r2SCAN on r2SCAN+rVV10 geometries predicts that the bare (001) surface of monoclinic HfO₂ (remark: the surface is metastable, as it has a lower form) has an electronic relative permittivity at the centre of a thin slab, normal to its plane of 4.2. r2SCAN on r2SCAN+rVV10 geometries predicts that pristine anatase TiO₂(101) has an electronic relative permittivity at the centre of a thin slab, normal to its plane of 5.3. DFT-r2SCAN gives a-In-Ga-Zn-O with an In:Ga:Zn atomic ratio of 1:1:4 (remark: a learned potential made the glass) a high-frequency dielectric constant of 4.17 and a density of 5.70 g/cm³. r2SCAN on r2SCAN+rVV10 geometries gives the clean AlN(10-10) surface an electronic relative permittivity at the centre of a thin slab, normal to its plane of 4.4. r2SCAN on r2SCAN+rVV10 geometries gives the fluorinated (111) surface of cubic bixbyite In₂O₃ with 3.4 bridging F atoms per nm² an electronic relative permittivity at the centre of a thin slab, normal to its plane of 4.4. r2SCAN on r2SCAN+rVV10 geometries gives SiO₂(101) (α-cristobalite, 4.9 OCH₃ nm⁻²) an electronic relative permittivity at the centre of a thin slab, normal to its plane of 2.2. DFT-r2SCAN predicts that amorphous InGaZnO4 of low density (5.24 g/cm³) (remark: a learned potential made the glass) has a high-frequency dielectric constant of 3.68 and a density of 5.24 g/cm³. DD-PBE0 predicts that amorphous In-Sn oxide (In:Sn = 5:1) (remark: a learned potential made the glass; not checked against measurements) has a high-frequency dielectric constant of 4.13. DD-PBE0 gives amorphous Ga-Zn-O (Ga:Zn = 1:2) (remark: a learned potential made the glass) a high-frequency dielectric constant of 3.31. DD-PBE0 gives a-In-Ga-Zn-O with an In:Ga:Zn atomic ratio of 3:1:2 (remark: a learned potential made the glass) a high-frequency dielectric constant of 3.85. r2SCAN on r2SCAN+rVV10 geometries predicts that the silicon (100) surface in the 2×1 reconstruction with one hydrogen atom bonded to each dimer atom has an electronic relative permittivity at the centre of a thin slab, normal to its plane of 11.2. r2SCAN on r2SCAN+rVV10 geometries predicts that amorphous Al2O3 with 7.2 OH per nm² (remark: one small patch, and a learned potential made the glass; the surface is metastable, as it has a lower form) has an electronic relative permittivity at the centre of a thin slab, normal to its plane of 2.8. r2SCAN on r2SCAN+rVV10 geometries gives bare Ge(111), with adatoms and rest atoms (2×2) (remark: the real surface's full reconstruction is left out) an electronic relative permittivity at the centre of a thin slab, normal to its plane of 17.8. DD-PBE0 gives amorphous In-Ga-O (In:Ga = 1:2) (remark: a learned potential made the glass) a high-frequency dielectric constant of 3.52. r2SCAN on r2SCAN+rVV10 geometries gives the clean InAs(110) surface an electronic relative permittivity at the centre of a thin slab, normal to its plane of 12.8. DFT-r2SCAN gives a-In-Ga-Zn-O with an In:Ga:Zn atomic ratio of 1:4:1 (remark: a learned potential made the glass) a high-frequency dielectric constant of 3.75 and a density of 5.53 g/cm³. DFT-r2SCAN predicts that a-In-Ga-Zn-O with an In:Ga:Zn atomic ratio of 3:2:1 (remark: a learned potential made the glass) has a high-frequency dielectric constant of 4.14 and a density of 6.15 g/cm³. r2SCAN on r2SCAN+rVV10 geometries predicts that bare tetragonal SrTiO3(001), SrO-ended (remark: the real surface's full reconstruction is left out) has an electronic relative permittivity at the centre of a thin slab, normal to its plane of 5.6. r2SCAN on r2SCAN+rVV10 geometries predicts that fluorinated MgO(111), with 13.1 bridging F per nm² has an electronic relative permittivity at the centre of a thin slab, normal to its plane of 2.8. DD-PBE0 predicts that amorphous SnO2 (remark: a learned potential made the glass; not checked against measurements) has a high-frequency dielectric constant of 3.86. DD-PBE0 predicts that a-In-Ga-Zn-O with an In:Ga:Zn atomic ratio of 2:2:1 (remark: a learned potential made the glass) has a high-frequency dielectric constant of 3.60.